Simulation summary

compound & method & remark & single-path hopping rate in the most favorable direction at 25 °C [s⁻¹] & single-path hopping rate in the most favorable direction at 100 °C [s⁻¹] & single-path hopping rate in the most favorable direction at 250 °C [s⁻¹] & single-path hopping rate in the most favorable direction at 400 °C [s⁻¹] \\
\hline
a single W adatom on Cu(111) with Co in a quarter of its top layer & transition-state theory on RPBE & not checked against measurements; the adatom is metastable, as it's lower once it enters or rearranges the surface; the added element's arrangement is assumed; the prefactor is assumed, and may be tenfold off & 4.2e-06 & 0.024 & 480 & 130000 \\